cubic BiNaLi2 [Fm-3m]; DFT (LDA); calculated density 5.194 g/cm3; mean nearest-neighbour (NN) spacing 2.944 Å; unit cell dimension a 6.800 Å; average of the 8 shortest interatomic distances from the Na site 2.944 Å
tetragonal Cd2STe [P4/mmm]; DFT-PBE; calculated density 6.372 g/cm3; mean nearest-neighbour (NN) spacing 2.926 Å; unit cell dimension a 4.138 Å; unit-cell parameter c 5.852 Å; average of the 6 shortest interatomic distances from the Cd site 2.926 Å
hexagonal MoC2 [P6_222]; DFT-PBE; calculated density 7.542 g/cm3; mean nearest-neighbour (NN) spacing 2.144 Å; unit cell dimension a 4.097 Å; unit-cell parameter c 5.451 Å; average of the 10 shortest interatomic distances from the C site 2.283 Å
HfZrO4 [P-4m2]; DFT-PBE; calculated density 8.112 g/cm3; mean nearest-neighbour (NN) spacing 2.072 Å; unit cell dimension a 3.605 Å; unit-cell parameter c 5.255 Å; average of the 4 shortest interatomic distances from the Zr site 2.077 Å